DFT results

A vanadium-on-zirconium substitution in zircon-type ZrSiO4 (1 in 8) was studied in rVV10+U, where its total spin magnetic moment of the cell equals 0.999 Bohr magnetons and its maximum local spin moment equals 1.046 Bohr magnetons.
Within DFT (LDA), tetragonal Fe2B [I4/mcm] is found to have a total magnetic moment per atom of 1.05 μB/atom. In the lab, it shows a saturation moment per atom of 1.27 μB (0 K, absolute saturation).
monoclinic Hg1 Se5 Sn4 [C2/m] was studied in DFT (r2SCAN), where its density of states within about 0.4 eV of the Fermi energy equals 0.204 states/eV per atom.
Within HSE12s, a neutral lanthanum vacancy (V_{La}) (site 2 of 3) in monoclinic La4 O4 Sb3 [C2] (33-atom cell) is found to have a density of states within about 0.4 eV of the Fermi energy of 0.235 states/eV per atom.
A nickel-on-iron substitution (Ni_{Fe}) in tetragonal Al1 Fe1 Ge1 [P42/mmc] (1 in 8) was studied in SOGGA (remark: doubtful: it includes the strain energy of another functional's geometry), where its energy of substitution equals -0.20 eV.
tetragonal Mg5 Y1 [P4/mmm] was studied in DFT (r2SCAN), where its lattice parameter a equals 3.525 Å, its c-axis length equals 11.64 Å, its volumetric mass density equals 2.415 g/cc, its average nearest-neighbour interatomic distance equals 3.111 Å and its minimum interatomic distance equals 3.059 Å.
Within DFT (r2SCAN), the (100) surface of MgPt5Al2 [I4/mmm] (8.0 Å film) is found to have an E_vac − E_F of 4.67 eV.
Within PET-MAD-S 1.6 (machine-learned potential), triclinic La1 P1 S2 Y2 [P1] is found to have a ΔH_f of -2.20 eV atom⁻¹.
Within DFT (r2SCAN), a silver-on-magnesium substitution (Ag_{Mg}) in cubic Mg2Pb (dimagnesium plumbide) [Fm-3m] (1 in 16) is found to have a lattice parameter a of 6.813 Å, a mean distance between the dopant and its 4 nearest neighbours of 2.973 Å and a volume change per atom of -0.307 %.
A neutral C interstitial in CaCo3B2 [P6/mmm] (36-atom cell) was studied in DFT (LDA), where its density of states within about 0.4 eV of the Fermi energy equals 0.516 states/eV per atom.
Within PET-OMat-S (machine-learned potential), orthorhombic Al3 Fe4 Hf4 In1 Ir2 Rh2 [Fmm2] is found to have a modulus of rigidity (Hill average) of 94.10 GPa, a Young's modulus (Voigt–Reuss–Hill average) of 241.1 GPa, a max. Γ phonon freq. (computed cell) of 317.3 cm-1, a Hf2Fe2IrRhAl2–Hf2Fe2IrRhIn2 mixing energy (P-4m2 endmembers as reference) of 5.955 meV per atom, a Poisson's ratio ν_H in the Hill approximation of 0.281 and a longitudinal wave velocity of the polycrystalline aggregate of 5.091 km/s.
Within optB88-vdW, tetragonal Nb1 Ru5 Si4(110) surface [P4/mmm] (6.2 Å film) is found to have an E_vac − E_F of 5.01 eV.
Within hybrid DFT (HSE06), an indium-on-aluminum substitution (In_{Al}) in orthorhombic Al1 S3 Y4 [Cmmm] (1 in 4) is found to have an energy of substitution of 0.01 eV.
A neutral nickel vacancy (V_{Ni}) (14-fold site) in rhombohedral Au2 Ni3 Sn2 [R-3m] (28-atom cell, from the pure elements) was studied in DFT (r2SCAN), where its defect formation enthalpy ΔH_f equals -0.05 eV.
monoclinic Nb1 Se1 Sn2 Te7 Zr1 [Pm] was studied in DFT (LDA), where its density of states within about 0.4 eV of the Fermi energy equals 0.456 states/eV per atom.
MoRhPt [I4mm] was studied in MACE-MPA-0 (machine-learned potential), where its ΔH_f equals -0.27 eV atom⁻¹.
monoclinic Ge1 In1 Te3 [P21/m] was studied in DFT (LDA), where its average volume per atom equals 29.8 Å³ per atom.
A hafnium-on-yttrium substitution (Hf_{Y}) in CrB-type yttrium monosilicide [Cmcm] (1 in 16) was studied in DFT-PBEsol, where its density of states within about 0.4 eV of the Fermi energy equals 0.528 states/eV per atom.
Within hybrid DFT (HSE06), the (001) surface of rock-salt ThN [Fm-3m] (10.2 Å film) is found to have an E_vac − E_F of 2.53 eV. In the lab, ThN (Fm-3m) shows a work function of 3.1 eV.
Within DFT-PBEsol, a sodium-on-lead substitution (Na_{Pb}) (site 4 of 4) in triclinic Pb7 S1 Te6 [P-1] (1 in 14) is found to have an energy of substitution of -0.43 eV.
Within TASK, the (10-10) surface of MgCd2Se3 [P-3m1] (6.8 Å film) is found to have an ionisation energy of 4.61 eV.
A (110)-oriented slab of Ca1 In1 La1 Zn1 (about 8 Å thick, with Ba for the outermost Ca) was studied in hybrid DFT (HSE06), where its calculated energy gap equals 0.00 eV.
Within DFT-PBEsol, monoclinic Cd1 Cl4 K2(100) surface [C2/m] (22.9 Å film) is found to have a calculated energy gap of 3.62 eV.
Within SCAN+rVV10, a neutral palladium vacancy (V_{Pd}) (site 4 of 5) in tetragonal Ag1 Cr1 Pd14 [P4/mmm] (32-atom cell, from the pure elements) (remark: doubtful: it includes the strain energy of another functional's geometry) is found to have a defect formation enthalpy ΔH_f of 1.27 eV.